DFT results

compound, symmetry, case, method, calculated band gap [eV]
YInS2, R-3m, -, HSE06 hybrid DFT, 1.54
LiBiGa6O12, R-3, -, r²SCAN+rVV10, 1.81
Ag2S5, C2, -, HSE06 hybrid DFT, 1.51
Co4Al5Si, P3m1, -, r2SCAN meta-GGA, 0.00
Sr2ZnHfO5, Ima2, -, HSE06 hybrid DFT, 4.57
C51S, R3, -, HSE06 hybrid DFT, 0.65
pyrochlore Lu2V2O7, Fd-3m, -, HSE06 hybrid DFT, 2.09
Ba7Ca8Ni(O2)16, P1, -, PBE0, 4.08
Ba2LaAg5Se6, C2/m, -, r²SCAN+rVV10, 1.49
CaAgSF, R-3m, -, HSE06 hybrid DFT, 2.53
Cu3Te3I, P-421m, no spin, r²SCAN+rVV10, 0.00
Ca2Hg3CdO6, P-3m1, -, HSE06 hybrid DFT, 2.77